First-principles data

We ran PET-MAD-S 1.6 (machine-learned potential) on Al3Hf3C5 in P6_3/mmc and found that its E_f is -0.75 eV/atom.

When lead zirconate titanate 50/50 in I4mm is calculated with SevenNet-l3i5 (machine-learned potential), the E_f is -2.36 eV/atom.

When In2Au3Sb in C2/m is calculated with PET-OMAD-S (machine-learned potential), the E_f is -0.04 eV/atom.

When Sn2Ni3Au2 in C2/m is calculated with PET-OMat-S (machine-learned potential), the E_f is -0.04 eV/atom.

When TaTiO4 in Cmmm is calculated with DFT (LDA) (remark: doubtful: it includes the strain energy of another functional's geometry), the E_f is -3.25 eV/atom.

We ran DFT-PBEsol on MoWB4 in P-3m1 (P-3m1 order with 0% unlike pairs) and found that its E_f is -0.43 eV/atom.

We ran revPBE on Hf2ZrC3 in P-3m1 (remark: doubtful: it includes the strain energy of another functional's geometry) and found that its E_f is -0.99 eV/atom.

We ran DFT-PBEsol on VTaO4 in P-42_1m and found that its E_f is -2.70 eV/atom.